Calculated properties

crystal; system; theory; remark; log10 of the binding constant at 25 °C
reaction [Fe(H₂O)₆]³⁺ + C₃H₅O₃⁻ ⇌ [Fe(C₃H₅O₃)(H₂O)₄]²⁺ + 2 H₂O in aqueous solution; ligand, in any protonation state: L-lactate; LC-ωPBE-D3(BJ)/SMD//B3LYP-D4 with no outer waters; "the same calculation in ωB97M-V/SMD missed its lab check; the method's mean absolute error on like measurements is 8.8 log units"; 16.1